compound, case, theory, remark, result
monoclinic HfO₂, "S_O–Sr_Hf center, charge state +2, 3-fold coordinated O site, C1 symmetry", RPBE at r²SCAN's lattice, -, mean separation of the defect's sulfur atom from 2 neighbouring oxygen atoms 1.680 Å
β-Si3N4(0001) with 6.0 Si-H and 6.0 NH per nm², "O atom (in OH; bonded to H, and to Si of the surface; donating an H bond to N) of reacted O3 (split into OH (with H from the slab, on Si), O (on Si) and O (on N)), coverage 0.67 per nm²", HSE06 ΔSCF on r²SCAN+rVV10 geometries, "its lab check passed, but had no case like this; other products may be lower", "EB(O 1s) (adsorbate-free surface E_vac = 0, calibrated to one experimental line) 536.50 eV"
"monolayer MgCl₂ on monolayer ZrS₂ (parallel, AbC BcA stacking)", "stacking sequence read from the bottom up, capital letters denote anions, lattice-matched by strain", HSE06 on r²SCAN+rVV10 geometries, not checked against measurements, calculated VBM–CBM gap 1.94 eV
orthorhombic (Pca2_1) Hf₀.₅Zr₀.₅O₂(001) ferroelectric capacitor with Mo(110) electrodes at zero bias, "8 cation planes thick, ordered alloy, bcc Mo strained to fit the film, abrupt single-domain model, polarization counted from cubic fluorite, with W in place of all the outermost cations and 1 O added for each outermost cation at its top interface, polarized away from the top interface", PBEsol on r²SCAN+rVV10 geometries, not checked against measurements; the film became distorted at an interface, out-of-plane internal field E_int in the film (positive if parallel to the polarization) -5.1 MV/cm